r2SCAN+rVV10//rev-vdW-DF2 predicts that cyclo[CCCHCH(O)CH](ads) → CHCCCHCHO(ads) on Rh(100) (remark: not checked against measurements) has a reaction energy (each species adsorbed separately) of -0.70 eV. rev-vdW-DF2 predicts that cyclo[CH<sub>2</sub>CH<sub>2</sub>CH<sub>2</sub>CH<sub>2</sub>CH<sub>2</sub>CH<sub>2</sub>]_ads → cyclo[CH<sub>2</sub>CH<sub>2</sub>CH<sub>2</sub>CH<sub>2</sub>CH<sub>2</sub>CH]_ads + H_ads at the iridium (100) surface (remark: not checked against measurements) has a reaction energy (each species adsorbed separately) of -0.34 eV.